{"formula": "low-density amorphous structure of InGaZnO4 at 4.75 grams per cubic centimetre", "case": "Zn atom (bonded to 4 O; 3.16 Å from the defect) at an O vacancy with one H 4.1 Å away (charge +1; as H on metal; the missing O was bonded to 2 Ga and 1 Zn; the metals nearest to the vacant site are Zn at 2.0 Å, Ga at 2.5 Å, Ga at 3.3 Å, In at 3.6 Å and In at 3.7 Å)", "xc": "DFT (r2SCAN)", "remark": "such values missed their lab check; a learned potential made the glass; includes a lasting rearrangement of the glass; the sign means little, as η is near 1", "nuclear quadrupole coupling constant C_Q of ⁶⁷Zn [MHz]": -15.5, "quadrupole asymmetry parameter η": 0.93}
{"formula": "bare Al(111)", "case": "reaction AlMe2(OiPr) → AlMe(OiPr)* + Me* (dissociative adsorption), 1.10 nm² cell", "xc": "rev-vdW-DF2//r2SCAN+rVV10", "remark": "not checked against measurements", "ΔE_ads before reaction (negative if bound) [eV]": -1.52, "reaction energy ΔE, separated reactants → product [eV]": -1.06, "ΔE_rxn from the separated reactants to the product, at the most favourable site found [eV]": -1.26}